Simulation summary

| Crystal | Space group | Case | Method | Remark | Result | lab value |
|---|---|---|---|---|---|---|
| LuAl3 | P63/mmc | - | LDA | doubtful: it includes the strain energy of another functional's geometry | E$_{form}$ -0.4 eV per atom | - |
| niobium(IV) carbide | #216 | (110) slab, film thickness 6.8 Å | revPBE | doubtful: it includes the strain energy of another functional's geometry | surface energy 1.8 J/m2 | NbC (Fm-3m): mean surface energy = 2.35 J/m² |
| NiAgAl$_{2}$ | #166 | (11$\bar{2}$0) slab, film thickness 5.6 Å | WC | - | mean density of states in a window of roughly ±0.2 eV centred on E$_{F}$ 0.539 states/eV per atom | - |
| theta-aluminium oxide | - | (100) slab, film thickness 22.7 Å | LDA | - | ionization potential (IP) 7.0 eV | - |
| Ga$_{5}$P$_{2}$As$_{3}$ | #119 | neutral Ga vacancy (VGa) (next to 4 P), relative to the pure elements, supercell of 30 atoms | vdW-DF2 | doubtful: it includes the strain energy of another functional's geometry | formation energy 3.4 eV | - |
| Sn$_{4}$SeS$_{3}$ | #221 | - | SevenNet-0 (machine-learned potential) | doubtful: the cell and its end members may not have kept one structure | ΔH$_{mix}$ relative to SnSe (Fm$\bar{3}$m) and SnS (Fm$\bar{3}$m) 8.989 meV per atom | - |
| CuPt-ordered InGaSb$_{2}$ | - | (11$\bar{2}$0) slab, film thickness 11.2 Å | PBE0+D4 | - | calculated minimum direct band gap 1.709 eV | bulk Ga0.5In0.5Sb (alloy, F-43m): band gap = 0.43 eV |
| BaSn | #63 | (001) slab, film thickness 9.5 Å | GGA-PBE | - | mean distance to the closest neighbouring atom 3.306 Å; film thickness t from the outermost nuclear positions 7.427 Å; minimum interatomic distance 2.916 Å | - |
| Zn$_{2}$STe | #160 | (11$\bar{2}$0) slab, film thickness 6.1 Å | WC | - | E$_{vac}$ − E$_{CBM}$ 3.7 eV | - |
| TiTe2 | Fd-3m | (001) surface, 10.8 Å film | GGA-PBE | doubtful: it includes the strain energy of another functional's geometry | surface energy 0.3 J/m2 | - |
| Hf$_{2}$TiMoC$_{4}$ | #12 | (010) slab, film thickness 6.3 Å | r²SCAN | - | mean density of states in a window of roughly ±0.2 eV centred on E$_{F}$ 0.369 states/eV per atom | - |
| Al2GaInN4 | P-42m, No. 111 | - | GGA-PBE | - | calculated max. energy gap near E$_{F}$ 1.772 eV; calculated highest occupied to lowest unoccupied eigenvalue gap 1.772 eV | - |
| platinum monoxide | #131 | (101) slab, film thickness 10.7 Å | GGA-PBEsol | - | workfunction 5.7 eV | - |
| B1 manganese monoxide | - | - | LDA | not the ground state | mean density of states in a window of roughly ±0.2 eV centred on E$_{F}$ 0.417 states/eV per atom; mean Fermi velocity ⟨v$_{F}$⟩ 3.373 10⁵ m/s; spin polarization ratio near the Fermi energy 46.25 %; largest single-site spin moment (m$_{max}$) 4.638 μ_B | ordered moment = 5 μB (for Mn, neutron diffraction) |
| BiSbSTe$_{2}$ | #160 | freestanding sheet, 2-layer | PBE+D3(BJ) | - | cleavage energy 0.5 J/m2 | - |
| 2H-tungsten telluride | - | freestanding sheet, number of layers: 1 | GGA-PBE | - | m$_{e}$* 0.32 m0 | - |
| MgZn$_{3}$O$_{4}$ | #121 | Ni on the Zn site (NiZn) (site 1 of 2), substitution level 1/12 | rVV10 | - | total spin magnetic moment of the cell 2.074 μ_B; largest single-site spin moment (m$_{max}$) 1.539 μ_B | - |
| GaBAs$_{2}$ | #160 | - | GGA-PBEsol | - | unit cell dimension a 3.681 Å; unit cell dimension c 18.39 Å | - |
| SiC3O8 | C2 | - | GGA-PBE | doubtful: it includes the strain energy of another functional's geometry | ΔH$_{mix}$ relative to SiO$_{2}$ (P41212) and CO$_{2}$ (P41212) 32.85 meV per atom | - |
| rock-salt titanium mononitride | #225 | O on the N site (ON), substitution level 1/16 | GGA-PBE | - | mean density of states in a window of roughly ±0.4 eV centred on E$_{F}$ 0.404 states/eV per atom | - |
| BaSrCuWO$_{6}$ | #82 | - | SevenNet-0 (machine-learned potential) | - | B$_{0}$ 112 GPa | - |
| Zn$_{3}$Si$_{2}$GeN$_{6}$ | #157 | Al on the Si site (AlSi), substitution level 1/6 | PET-OMat-S (machine-learned potential) | - | energy of substitution -0.5 eV | - |
| cubic Laves phase LaRu$_{2}$ | - | neutral Ru-on-La antisite (RuLa), 24 atoms/cell | GGA-PBE | - | mean density of states in a window of roughly ±0.4 eV centred on E$_{F}$ 1.401 states/eV per atom | - |
| Sc$_{2}$Ta$_{2}$GaAs | #22 | - | MACE-MPA-0 (machine-learned potential) | - | volume 18 A^3/atom | - |
| scheelite-type PbWO4 | I41/a | (001) surface, 5.8 Å film | LDA | - | mean distance to the closest neighbouring atom 1.921 Å; film thickness t from the outermost nuclear positions 4.231 Å; minimum interatomic distance 1.764 Å | - |
| LuGaO$_{3}$ | #161 | - | MACE-MPA-0 (machine-learned potential) | - | C44 64.47 GPa; highest Gamma-point phonon wavenumber of the calculated cell 615.5 cm^-1; ν$_{VRH}$ 0.308; polycrystalline longitudinal elastic wave velocity v$_{l}$ 5.351 km/s; shear sound speed (polycrystalline) 2.820 km/s; Debye temperature (elastic) 414.9 K | - |
| Li$_{5}$NCl$_{2}$ | #166 | C on the N site (CN), substitution level 1/4 | MACE-MPA-0 (machine-learned potential) | - | energy of substitution 4.0 eV | - |
| GaAlS3 | C2/m | (100) surface, 15.1 Å film | GGA-PBEsol | - | surface energy 0.2 J/m2 | - |
| Ba$_{2}$TaSnO$_{6}$ | #123 | In on the Sn site (InSn), substitution level 1/4 | GGA-PBE | - | energy of substitution -0.9 eV | - |
| WHf2TiO8 | C222 | - | r²SCAN | - | magnetization M 0.2 μ_B/atom | - |
| Hf$_{2}$GeN$_{2}$O$_{3}$ | #36 | - | GGA-PBE | - | m$_{e}$* 1.23 m0 | - |
| AlB$_{5}$N$_{6}$ | #146 | neutral N vacancy (VN) (site 1 of 4), 48 atoms/cell | mBJ | - | total spin magnetic moment of the cell 1 μ_B; largest single-site spin moment (m$_{max}$) 0.411 μ_B | - |